Computed values

Ti$_{3}$SiC in Pm$\bar{3}$m | r²SCAN | theoretical bandgap: 0.0 eV
RbMgP in P4/nmm | HSE06 | theoretical bandgap: 2.3 eV
2H-CuScO2 in P63/mmc | r²SCANh | theoretical bandgap: 3.4 eV [experimental value: CuScO2 (phase not stated): optical gap 3.3 eV]
calcium gallium nitride Ca$_{3}$Ga$_{3}$N$_{5}$ in P$\bar{1}$ | PBEsol | theoretical bandgap: 1.8 eV
Ba4LaAu7F32 in P1 | HSE06 | theoretical bandgap: 4.3 eV
Y2Ir3Al in R-3m | r²SCAN | theoretical bandgap: 0.0 eV
NaB3H8 in Pmmn | HSE06 | theoretical bandgap: 6.1 eV
In$_{15}$MoSe$_{16}$S$_{8}$ in Cm | HSE06 | theoretical bandgap: 1.5 eV
BiMg$_{16}$In$_{7}$P$_{8}$N$_{32}$ in Cm | r²SCANh | theoretical bandgap: 2.2 eV
yavapaiite-type BaGe(PO$_{4}$)$_{2}$ | HSE06 | theoretical bandgap: 6.5 eV
BaGeTeO$_{6}$ in P312 | HSE06 | theoretical bandgap: 5.1 eV
Cu$_{8}$Ga$_{7}$SbO$_{16}$ in P1 | DD-r²SCANH with spin-orbit coupling | theoretical bandgap: 2.0 eV